DFT results

## SrYPt2P2 (space group P-3m1), (11-20) surface, 6.1 Å film
HISS results
electronic density of states near the Fermi level (within about 0.2 eV): 0.486 states/eV per atom

## CaMgIn(100) surface (space group P4/nmm), slab thickness = 4.4 Å
r²SCAN results
electronic density of states near the Fermi level (within about 0.2 eV): 0.713 states/eV per atom

## Ba2Sr6Ca(100) surface (space group C2/m), slab thickness = 6.2 Å
GGA-PBEsol results
remark: doubtful
electronic density of states near the Fermi level (within about 0.2 eV): 2.011 states/eV per atom

## CaCu4Zn2(101) surface (space group I4/mmm), slab thickness = 7.8 Å
HSE12s results
electronic density of states near the Fermi level (within about 0.2 eV): 0.395 states/eV per atom

## Ti3GaN (space group P4/mbm)
LDA results
electronic density of states near the Fermi level (within about 0.2 eV): 0.770 states/eV per atom

## NbCu2(10-10) surface (space group P6/mmm), slab thickness = 11.0 Å
GGA-PBEsol results
electronic density of states near the Fermi level (within about 0.2 eV): 0.692 states/eV per atom

## Mg5Rh4In(110) surface (space group P4/mmm), slab thickness = 4.4 Å
HSE results
electronic density of states near the Fermi level (within about 0.2 eV): 0.526 states/eV per atom

## ZrTi2Nb6(001) surface (space group C2/m), slab thickness = 14.0 Å
r²SCAN results
electronic density of states near the Fermi level (within about 0.2 eV): 1.507 states/eV per atom

## Pd5Zn4Al (space group P4/mmm)
HSE results
electronic density of states near the Fermi level (within about 0.2 eV): 0.318 states/eV per atom

## Ti2MoAl(110) surface (space group P4/mmm), slab thickness = 9.1 Å
GGA-PBEsol results
electronic density of states near the Fermi level (within about 0.2 eV): 1.065 states/eV per atom

## ScTi2Zn6(10-10) surface (space group P6/mmm), slab thickness = 6.4 Å
GGA-PBEsol results
electronic density of states near the Fermi level (within about 0.2 eV): 1.165 states/eV per atom

## IrRhIn2(110) surface (space group Fm-3m), slab thickness = 11.3 Å
r²SCAN results
electronic density of states near the Fermi level (within about 0.2 eV): 0.442 states/eV per atom

## PdNiIn2Bi(11-20) surface (space group P3m1), slab thickness = 8.9 Å
r²SCAN results
electronic density of states near the Fermi level (within about 0.2 eV): 0.453 states/eV per atom

## Ag2CuAl(110) surface (space group P4mm), slab thickness = 4.3 Å
GGA-PBEsol results
electronic density of states near the Fermi level (within about 0.2 eV): 0.510 states/eV per atom

## Au4CuGa, (010) film, about 11 Å thick ({001} on the underlying tetragonal axes), with Ag for the outermost Au
HSEsol results
remark: doubtful
electronic density of states near the Fermi level (within about 0.2 eV): 0.303 states/eV per atom

## GdPtSi, slab cut parallel to the (110) plane, thickness of about 7 Å, with substitution of the outermost Pt by Au
HSE results
electronic density of states near the Fermi level (within about 0.2 eV): 0.471 states/eV per atom
DOS spin polarization near E_F: 7.61 %
largest single-site spin moment (m_max): 7.180 Bohr magnetons